DFT results

r2SCAN meta-GGA predicts that Co on the Sc site at the Σ11 (113)[1-10] symmetric tilt grain boundary in L1_2 Al3Sc (one solute atom per 1.11 nm²) (remark: not checked against measurements) has an impurity segregation energy at the most favourable site with respect to a substitutional lattice site in bulk Al3Sc (negative = exothermic) of -1.11 eV.

r2SCAN meta-GGA gives substitutional Ti on Sc sites at the Al3Sc(111)/TiN(111) interface (N-terminated TiN) (one solute atom per 0.87 nm², matched at 1:4 surface cells, rotated by 0°, TiN strained by -3.4% and -3.4%) (remark: not checked against measurements; an idealized interface, with no sites tried inside the TiN) an impurity segregation energy at the most favourable site with respect to a substitutional lattice site in bulk Al3Sc (negative = exothermic) of -0.02 eV.